First-principles data

| Compound | Space group | measured | Method | Remark | ΔHf [eV atom⁻¹] |
|---|---|---|---|---|---|
| Ga2SnGeS6 | Fdd2 | - | HSEsol | - | -0.6 |
| Ruddlesden-Popper strontium orthotitanate | - | formation enthalpy -2287.8 kJ/mol (tetragonal, 298 K) | HSE06+D3 | - | -3.3 |
| rocksalt barium selenide | Fm-3m, No. 225 | formation enthalpy -89 kcal/mol (298.15 K) | MS2 | - | -2.2 |
| Ga4 Ge1 Pb4 S12 | P-42_1c, No. 114 | - | r2SCAN+D4 | - | -0.7 |
| Se4 Sn2 Sr1 | Fdd2, No. 43 | - | r2SCAN+D4 | it relaxed far from the starting structure | -1.0 |
| As1 Cl1 Hg3 S4 | P6_3mc, No. 186 | - | r2SCAN meta-GGA | - | -0.3 |
| alpha-AgGaO2 | R-3m | - | r2SCAN+rVV10 | - | -1.5 |
| L12-ordered Fe3Pt | - | - | DFT (PBE) | - | -0.1 |
| TeCl4 | C2/c | formation enthalpy -0.6766 eV/atom (298 K) | revPBE+D3 | - | -0.7 |
| Heusler Ni2NbAl | - | - | r2SCAN meta-GGA | - | -0.5 |
| UB4 | P4/mbm | formation enthalpy -245.7 kJ/mol (298 K) | vdW-DF-cx | - | -0.5 |
| eulytine (bismuth orthosilicate) | - | - | r2SCAN+D4 | - | -2.2 |